First-principles data

1. orthorhombic SnGeO4 (space group Cmmm, No. 65), point defect Sb_Ge, sublattice concentration 1/4: r2SCAN+rVV10 substitution energy 1.78 eV
2. trigonal Cu3Bi2 (space group P-3m1, No. 164), atomically thin sheet, 3-layer: PBE+D3(BJ) cleavage energy 0.89 J/m2